[r2SCAN] CoCrS3 (P2_1/m): root-mean-square displacement of sulfur atoms along a at 298 K = 0.074 angstrom, S rms displacement from equilibrium along b, ⟨u_b²⟩^(1/2), at 298 K = 0.072 angstrom, rms displacement of S along c at 298 K = 0.081 angstrom
[r2SCAN] CaZn2WN4 (Pmn2_1): root-mean-square displacement of tungsten atoms along a at 298 K = 0.058 angstrom, W rms displacement from equilibrium along b, ⟨u_b²⟩^(1/2), at 298 K = 0.064 angstrom, rms displacement of W along c at 298 K = 0.065 angstrom, root-mean-square displacement of nitrogen atoms along a at 298 K = 0.079 angstrom, N rms displacement from equilibrium along b, ⟨u_b²⟩^(1/2), at 298 K = 0.086 angstrom, rms displacement of N along c at 298 K = 0.087 angstrom
[r2SCAN] LiNdP4O12 (C2/c): root-mean-square displacement of lithium atoms along a at 298 K = 0.120 angstrom, Li rms displacement from equilibrium along b, ⟨u_b²⟩^(1/2), at 298 K = 0.101 angstrom, rms displacement of Li along c at 298 K = 0.118 angstrom, root-mean-square displacement of neodymium atoms along a at 298 K = 0.076 angstrom, Nd rms displacement from equilibrium along b, ⟨u_b²⟩^(1/2), at 298 K = 0.073 angstrom, rms displacement of Nd along c at 298 K = 0.076 angstrom
[r2SCAN] Cu3NbSe2S2 (Cmm2): root-mean-square displacement of copper atoms along a at 298 K = 0.117 angstrom, Cu rms displacement from equilibrium along b, ⟨u_b²⟩^(1/2), at 298 K = 0.122 angstrom, rms displacement of Cu along c at 298 K = 0.120 angstrom, root-mean-square displacement of niobium atoms along a at 298 K = 0.077 angstrom, Nb rms displacement from equilibrium along b, ⟨u_b²⟩^(1/2), at 298 K = 0.079 angstrom, rms displacement of Nb along c at 298 K = 0.079 angstrom
[r2SCAN+U] MnFeF5·2H2O (Imma): root-mean-square displacement of oxygen atoms along a at 298 K = 0.134 angstrom, O rms displacement from equilibrium along b, ⟨u_b²⟩^(1/2), at 298 K = 0.224 angstrom, rms displacement of O along c at 298 K = 0.122 angstrom, root-mean-square displacement of hydrogen atoms along a at 298 K = 0.170 angstrom, H rms displacement from equilibrium along b, ⟨u_b²⟩^(1/2), at 298 K = 0.237 angstrom, rms displacement of H along c at 298 K = 0.179 angstrom
[r2SCAN+rVV10] C12H22N2O2S2 (P-1): root-mean-square displacement of carbon atoms along a at 298 K = 0.158 angstrom, C rms displacement from equilibrium along b, ⟨u_b²⟩^(1/2), at 298 K = 0.179 angstrom, rms displacement of C along c at 298 K = 0.149 angstrom, root-mean-square displacement of hydrogen atoms along a at 298 K = 0.223 angstrom, H rms displacement from equilibrium along b, ⟨u_b²⟩^(1/2), at 298 K = 0.247 angstrom, rms displacement of H along c at 298 K = 0.222 angstrom
[r2SCAN] LaBiSnO6 (P-31c): rms displacement of La along c at 298 K = 0.069 angstrom, √⟨u_⊥c²⟩ of La at 298 K = 0.087 angstrom, rms displacement of Bi along c at 298 K = 0.078 angstrom, √⟨u_⊥c²⟩ of Bi at 298 K = 0.062 angstrom, rms displacement of Sn along c at 298 K = 0.081 angstrom, √⟨u_⊥c²⟩ of Sn at 298 K = 0.064 angstrom
[r2SCAN] reedmergnerite (NaSi3BO8): root-mean-square displacement of boron atoms along a at 298 K = 0.070 angstrom, B rms displacement from equilibrium along b, ⟨u_b²⟩^(1/2), at 298 K = 0.071 angstrom, rms displacement of B along c at 298 K = 0.079 angstrom, root-mean-square displacement of oxygen atoms along a at 298 K = 0.096 angstrom, O rms displacement from equilibrium along b, ⟨u_b²⟩^(1/2), at 298 K = 0.094 angstrom, rms displacement of O along c at 298 K = 0.091 angstrom